Task: estimate the r²SCAN+D3(BJ) result for a 2D slab of TaW2S4Se2 in Cm (thickness of 2 layers).
Answer: mean NN distance 2.437 Å, thickness between the outermost atoms 9.500 Å and mean spacing of neighbouring layers 6.229 Å

Q: What does r²SCAN give for a (100) slab of SrMn2C2 in I4/mmm (3.5 Å slab)?
A: The mean NN distance is 2.072 Å, the separation of the film's two opposite outermost atomic planes is 1.949 Å and the shortest interatomic distance d_min is 1.847 Å.